DFT results

[hybrid DFT (HSE06)] tetragonal MnK2Br4 in I4/mmm (remark: not the ground state): magnetic moment = 0.71 μ_B/atom
[AM05] Ni8Ga in I4/mmm: magnetic moment = 0.33 μ_B/atom
[DFT (PBEsol)] tetragonal Pd2Pt2Co in I4/mmm, under an applied pressure of 15 GPa: magnetic moment = 0.57 μ_B/atom
[AM05] orthorhombic Al2Hg2FeMn3 in Fmmm, in the Mn3FeZn2Al2 lattice: magnetic moment = 1.15 μ_B/atom
[WC] cubic nickel germanate (Ni2GeO4) in Fd-3m: magnetic moment = 0.57 μ_B/atom
[DFT (PBEsol)] ZrNbMn2Ge2 in P4mm: magnetic moment = 0.66 μ_B/atom
[DFT (PBEsol)] trigonal PtAl2Fe9 in P-3m1, in the Fe9Al2In lattice: magnetic moment = 1.74 μ_B/atom
[DFT (PBEsol)] NpH3 in P-3m1: magnetic moment = 0.00 μ_B/atom
[OFR2] CsOsF6 in R-3m, +1% uniaxial strain along [1-100]: magnetic moment = 0.38 μ_B/atom
[DSH] trigonal Mn2BaF6 in P-31m: magnetic moment = 1.11 μ_B/atom
[PBEsol+SOC] WFe2Ni in P4/mmm, +0.8% biaxial strain in the (001) plane: magnetic moment = 0.41 μ_B/atom
[hybrid DFT (HSE06)] cubic trimanganese silicide (Mn3Si) in Pm-3n, under an applied pressure of 6 GPa (remark: doubtful: the cell isn't fully relaxed): magnetic moment = 2.58 μ_B/atom